Computed values

Crystal, Space group, Method, E_form [eV/atom]
Ga2CuRh4Fe, P4/mmm, PET-OMat-S (machine-learned potential), -0.40